DFT results

Crystal; Symmetry; Case; Functional; EB measured from E_VBM [eV]; XPS chemical shift [eV]; Initial-state contribution to the binding energy shift [eV]; Final-state contribution to the core-level shift [eV]
FeSbSe; P21/c; Se 3d photoelectron line, reference: 2H-NbSe2, in space group 194; r2SCAN meta-GGA; 54.27; 1.17; 1.10; 0.07